- gas-phase dissociation CCl4⁻ (much stretched) → CCl3 + Cl⁻: ωB97M-V//ωB97X-D3(BJ) (remark: not checked against measurements) dissociation energy at 0 K 0.38 eV
- the gas-phase dissociation SbO2Br⁺ → SbOBr⁺ + O: ωB97M-V//ωB97X-D3(BJ) (remark: not checked against measurements; unsure, as CCSD(T) disagrees) dissociation energy at 0 K 1.17 eV
- the gas-phase dissociation GeMe2(SiH3)⁺ → GeMe(SiH3)⁺ + CH3: ωB97M-V//ωB97X-D3(BJ) (remark: not checked against measurements) dissociation energy at 0 K 3.43 eV
- the gas-phase dissociation AsO(OH)⁻ → AsO⁻ + OH: ωB97M-V//ωB97X-D3(BJ) (remark: not checked against measurements) dissociation energy at 0 K 3.55 eV
- gas-phase dissociation CF2=CFCH=CH2⁺ → CH2CCFCF2 + H⁺, parent molecule: 1,1,2-trifluoro-1,3-butadiene: ωB97M-V//ωB97X-D3(BJ) (remark: not checked against measurements) dissociation energy at 0 K 9.15 eV
- gas-phase dissociation Mo(iPrCp)H⁻ → MoH⁻ + iPrCp: ωB97M-V//ωB97X-D3(BJ) (remark: not checked against measurements; a ground state's spin is unsure) dissociation energy at 0 K 3.41 eV
- gas-phase dissociation MgCl(NHMe)⁺ → Mg(NHMe) + Cl⁺: ωB97M-V//ωB97X-D3(BJ) (remark: not checked against measurements) dissociation energy at 0 K 9.83 eV
- gas-phase dissociation MoOCl(OEt)⁺ → MoOCl + OEt⁺ (rearranged): ωB97M-V//ωB97X-D3(BJ) (remark: not checked against measurements) dissociation energy at 0 K 2.17 eV